formula & functional & remark & result \\
\hline
Ba on a CdS(000-1) substrate & r²SCAN with HSE06 band edges & this method failed a lab check: a barrier's change between two contacts on one III–V crystal; this method failed a lab check: a barrier's change between two nitrides or other such compounds on Si or Ge & Schottky barrier height for electrons -0.244 eV; Schottky barrier height for holes 2.41 eV \\
P4/mmm NbRu(101) on I41/amd HfSiO4(110) & r²SCAN+rVV10 with HSE06 band edges & this method failed a lab check: a barrier's change between two metals on one substrate & Schottky barrier height for electrons 2.49 eV; Schottky barrier height for holes 4.80 eV \\
Pm-3m HoHg(100)/I4$_{1}$/amd BaCu$_{2}$O$_{2}$(001) stack & r²SCAN+rVV10 with HSE06 band edges & this method failed a lab check: a barrier's change between two metals on one substrate; 4f levels left out & Schottky barrier height for electrons 0.723 eV; Schottky barrier height for holes 1.86 eV \\
Fm-3m Pt(100)/Cmcm NaAlF$_{4}$(010) stack & r²SCAN+rVV10 with HSE06 band edges & this method failed a lab check: a barrier's change between two metals on one substrate & Schottky barrier height for electrons 4.62 eV; Schottky barrier height for holes 4.67 eV \\
Cmcm TiSi$_{2}$(010)/Pnma SrCaSn(100) stack & r²SCAN+rVV10 with HSE06 band edges & this method failed a lab check: a barrier's change between two metals on one substrate & Schottky barrier height for electrons 0.368 eV; Schottky barrier height for holes 0.251 eV \\
Im-3m Na(100)/I4/mmm Sr$_{3}$Ti$_{2}$O$_{7}$(001) stack & r²SCAN+rVV10 with HSE06 band edges & this method failed a lab check: a barrier's change between two metals on one substrate & Schottky barrier height for electrons 0.360 eV; Schottky barrier height for holes 3.09 eV \\
Mo(110) on top of NaCl(001) (rock salt structure) & r²SCAN+rVV10 with HSE06 band edges & - & Schottky barrier height for electrons 2.24 eV \\
Pm-3m TiRu(110)/F-43m CdS(110) stack & r²SCAN+rVV10 with HSE06 band edges & this method failed a lab check: a barrier's change between two metals on one substrate & Schottky barrier height for electrons -0.204 eV; Schottky barrier height for holes 2.31 eV \\
Pm-3m Sc3InN(100) on F-43m BAs(110) & r²SCAN+rVV10 with HSE06 band edges & this method failed a lab check: a barrier's change between two metals on one substrate & Schottky barrier height for electrons 1.45 eV; Schottky barrier height for holes 0.301 eV \\
Li on a Ga$_{2}$AsSb(001) substrate & r²SCAN with HSE06 band edges & this method failed a lab check: a barrier's change between two contacts on one III–V crystal; this method failed a lab check: a barrier's change between two nitrides or other such compounds on Si or Ge & Schottky barrier height for electrons -0.378 eV; Schottky barrier height for holes 0.790 eV \\
I41md NbAs(001) on I-42m Ag2ZnSnS4(001) & r²SCAN+rVV10 with HSE06 band edges & this method failed a lab check: a barrier's change between two metals on one substrate & Schottky barrier height for electrons -0.0647 eV; Schottky barrier height for holes 1.39 eV \\
Fm-3m Au(110)/R-3m KBiS$_{2}$(10-14) stack & r²SCAN+rVV10 with HSE06 band edges & this method failed a lab check: a barrier's change between two metals on one substrate & Schottky barrier height for electrons -0.274 eV; Schottky barrier height for holes 1.97 eV \\
P4/mmm TiAlN$_{2}$(001) [rock salt (100)]/F-43m ScAuSn(110) stack, fit 2 & r²SCAN+rVV10 with HSE06 band edges & this method failed a lab check: a barrier's change between two metals on one substrate & Schottky barrier height for electrons 0.334 eV; Schottky barrier height for holes -0.179 eV \\
P6422 TaSi2(10-10) on P21/m V2O5(001) & r²SCAN+rVV10 with HSE06 band edges & this method failed a lab check: a barrier's change between two metals on one substrate & Schottky barrier height for electrons 0.273 eV; Schottky barrier height for holes 2.56 eV \\
Gd on AlP(110) & r²SCAN with HSE06 band edges & this method failed a lab check: a barrier's change between two contacts on one III–V crystal; this method failed a lab check: a barrier's change between two nitrides or other such compounds on Si or Ge; 4f levels left out & Schottky barrier height for electrons 0.475 eV; Schottky barrier height for holes 1.78 eV \\
1L-ZrS$_{3}$ contacted by NiSi$_{2}$(111) & r²SCAN+rVV10 with HSE06 band edges & this method failed a lab check: a barrier's change between two contacts, against spectra & Schottky barrier height for electrons 0.117 eV; Schottky barrier height for holes 1.91 eV \\